- F-terminated amorphous Al2O3 (7.2 F nm⁻²), surface Al atom (bonded to 4 O and F, and to O of the adsorbate; 1.9 Å below the adsorbate-free surface's top heavy atom) beside intact adsorbed N2O, at a coverage of 0.90/nm²: r2SCAN ΔSCF on r2SCAN+rVV10 geometries (remark: its lab check passed, but had no case like this; one small patch, and a learned potential made the glass; the surface is metastable, as it has a lower form; its calibration, in a metal, may not carry over) binding energy Eb of the aluminum 2p3/2 level with respect to the vacuum level of the surface without adsorbates (calibrated to one measured line) 82.07 eV